## amorphous InGaZnO4 of low density (5.24 g/cm³), O atom (bonded to 3 In; to 4 In without the defect; 3.73 Å from the defect) at interstitial H (charge -1; as a hydroxyl; nearest metals Zn at 2.4 Å, Zn at 2.4 Å, Ga at 2.6 Å, In at 2.9 Å and In at 3.5 Å)
r²SCAN results
remark: not checked against measurements; a learned potential made the glass; it may ionize in a larger cell; metals trap two of the electrons, and in HSE06 such forms are almost never as stable as charge +1; without the cell's charged background, about 0.2 eV higher per unit of positive charge; with the core hole its sign may differ
O 1s BE shift (initial state only) vs. mean O BE of the defect-free film: -0.82 eV
O 1s binding energy shift without final-state effects, relative to the same atom in the absence of the defect: -0.82 eV

## a shorted capacitor of polar (Pca21) Hf0.5Zr0.5O2 (001) between Ta-ended TaN(111) electrodes, 4 cation planes thick, ordered alloy, rock-salt TaN strained to fit the film, abrupt single-domain model, polarization counted from cubic fluorite, at the interface that the polarization points toward
r²SCAN+rVV10 results
remark: not checked against measurements; an electrode reconstructed
number of contacts per unit area between film O and electrode Ta atoms: 10.1 per nm²
min. contact length (film O to electrode Ta): 2.01 Å
interatomic distance averaged over O(film)···Ta(electrode) contacts: 2.15 Å
number of contacts per unit area between film Zr and electrode Ta atoms: 16.4 per nm²
min. contact length (film Zr to electrode Ta): 2.88 Å
interatomic distance averaged over Zr(film)···Ta(electrode) contacts: 3.36 Å

## β-silicon nitride, P_Si-V_N, charge -1, spin 1/2, on the N site with 3 Si at a mean 1.74 Å, about C1 symmetry, nucleus: Si with 3 N at 1.78 to 1.83 Å, 2.82 Å from the atom with the most spin
HSE results
remark: this charge is never the stable one
site spin magnetisation (Voronoi-cell integration): 0.198 electrons
atomic s spin population ρ_s (PAW sphere): 0.043 electrons
N_p↑ − N_p↓ in the atom's PAW sphere: 0.053 electrons
d contribution to the site's PAW-sphere spin magnetisation: 0.007 electrons

## HF-induced Si–Cl bond rupture in SiCl(OH)2-Cl in aqueous media, 3 further explicit waters, etchant at 1 mol/L, associative path
PBE0-D3(BJ)/SMD//B3LYP-D4 results
remark: this method missed its lab check; the change with temperature is unreliable
decadic logarithm of the Eyring–Polanyi rate per bond in s⁻¹ at 80 °C with etchant at 1 mol dm⁻³: 4.4